Calculated properties

Formula	Space group	Case	Method	Result
pyrite-type PbO2	Pa-3	Ge substituting for Pb, 1 in 16	DFT-r2SCAN	calculated gap between filled and empty levels 0.000 eV
orthorhombic Fr₂Cs₂CuBr₃	#65	-	DFT-PBEsol	mean electronic relative permittivity 3.185; long-wavelength refractive index (mean over directions) 1.785